[AM05] Ni₄PdSc₅ [No. 123], (110) face, 6.7 Å thick (remark: doubtful: it includes the strain energy of another functional's geometry): surface energy γ = 1.59 J/m2
[OFR2] Ba2NiO4 [I4/mmm], (001) surface, 12.9 Å film (remark: doubtful: it includes the strain energy of another functional's geometry): surface energy γ = 0.36 J/m2
[r²SCAN+SOC] HgAg₂GeS₂Se₂ [No. 42], (110) face, 11.5 Å thick (remark: doubtful: it includes the strain energy of another functional's geometry): surface energy γ = 0.42 J/m2
[HSE06] Ga2AlAsSe3 [Cm], (010) surface, 7.7 Å film (remark: doubtful: the cells may differ in a second way, such as a distortion that only some of them made, so their differences needn't come from the stated change): surface energy γ = 0.37 J/m2